Within r2SCAN+rVV10, Fr5AgO2Se in P4/mmm is found to have a 4d orbital population per Ag atom (occupied states) of 9.6, a silver 4d band centre (filled states only, valence band top at zero) of -3.76 eV, a 2p orbital population per O atom (occupied states) of 5.3, an oxygen 2p band centre (filled states only, valence band top at zero) of -1.46 eV, a 4p orbital population per Se atom (occupied states) of 5.3 and a selenium 4p band centre (filled states only, valence band top at zero) of -1.02 eV.
C28H8F10S4 in P-1 was studied in r2SCAN+rVV10, where its 2p orbital population per F atom (occupied states) equals 5.0 and its fluorine 2p band centre (filled states only, valence band top at zero) equals -7.49 eV.
Sb1 Te1 Y2 in R3m was studied in r2SCAN+rVV10, where its 4d orbital population per Y atom (occupied states) equals 2.1, its 5s orbital population per Sb atom (occupied states) equals 1.5, its antimony 5s band centre (filled states only, Fermi level at zero) equals -9.77 eV, its 5p orbital population per Sb atom (occupied states) equals 3.9, its antimony 5p band centre (filled states only, Fermi level at zero) equals -2.86 eV and its 5s orbital population per Te atom (occupied states) equals 1.7.
Ir4 La2 Mn1 Si3 in P-4m2 was studied in r2SCAN, where its 5d orbital population per Ir atom (occupied states) equals 8.1, its iridium 5d band centre (filled states only, Fermi level at zero) equals -3.24 eV, its 3p orbital population per Si atom (occupied states) equals 2.8 and its silicon 3p band centre (filled states only, Fermi level at zero) equals -4.08 eV.
Ag5 Au1 Pd12 in C2/m was studied in r2SCAN, where its 4d orbital population per Pd atom (occupied states) equals 9.4, its palladium 4d band centre (filled states only, Fermi level at zero) equals -2.05 eV, its 4d orbital population per Ag atom (occupied states) equals 9.8, its silver 4d band centre (filled states only, Fermi level at zero) equals -4.12 eV, its 5d orbital population per Au atom (occupied states) equals 9.7 and its gold 5d band centre (filled states only, Fermi level at zero) equals -3.95 eV.
Ag2 Ni1 Te6 V2 in P-1 was studied in r2SCAN+rVV10, where its 5s orbital population per Te atom (occupied states) equals 1.8, its tellurium 5s band centre (filled states only, Fermi level at zero) equals -11.42 eV, its 5p orbital population per Te atom (occupied states) equals 4.4 and its tellurium 5p band centre (filled states only, Fermi level at zero) equals -3.03 eV.
Ga1 Hf1 Nb2 in Cmcm was studied in r2SCAN, where its 4p orbital population per Ga atom (occupied states) equals 2.4 and its gallium 4p band centre (filled states only, Fermi level at zero) equals -2.39 eV.
CsTlSO4 in Cmcm was studied in r2SCAN, where its 5p orbital population per Cs atom (occupied states) equals 5.9, its cesium 5p band centre (filled states only, valence band top at zero) equals -6.47 eV, its 6s orbital population per Tl atom (occupied states) equals 1.9, its thallium 6s band centre (filled states only, valence band top at zero) equals -3.08 eV, its 6p orbital population per Tl atom (occupied states) equals 0.5 and its thallium 6p band centre (filled states only, valence band top at zero) equals -4.48 eV.
Ce1 Se4 Tl4 in C2/m was studied in r2SCAN+rVV10, where its 6s orbital population per Tl atom (occupied states) equals 1.8, its thallium 6s band centre (filled states only, valence band top at zero) equals -4.49 eV, its 6p orbital population per Tl atom (occupied states) equals 1.1, its 5d orbital population per Ce atom (occupied states) equals 2.1, its 4f orbital population per Ce atom (occupied states) equals 1.0 and its cerium 4f band centre (filled states only, valence band top at zero) equals -0.96 eV.
Within r2SCAN, Cu1 Mn2 Zn6 in P6/mmm is found to have a 3d orbital population per Mn atom (occupied states) of 5.8, a manganese 3d band centre (filled states only, Fermi level at zero) of -3.12 eV, a 3d orbital population per Cu atom (occupied states) of 9.8, a copper 3d band centre (filled states only, Fermi level at zero) of -3.23 eV, a 3d orbital population per Zn atom (occupied states) of 10 and a zinc 3d band centre (filled states only, Fermi level at zero) of -7.89 eV.
Pa1 Se5 Tl5 in C2/m was studied in r2SCAN+rVV10, where its 6s orbital population per Tl atom (occupied states) equals 1.8, its thallium 6s band centre (filled states only, valence band top at zero) equals -4.57 eV, its 6p orbital population per Tl atom (occupied states) equals 1.0, its 6d orbital population per Pa atom (occupied states) equals 2.7, its 5f orbital population per Pa atom (occupied states) equals 1.7 and its protactinium 5f band centre (filled states only, valence band top at zero) equals -1.10 eV.
Within r2SCAN+U, KZrVF7 in Pnna is found to have a 2p orbital population per F atom (occupied states) of 5.6 and a fluorine 2p band centre (filled states only, valence band top at zero) of -6.23 eV.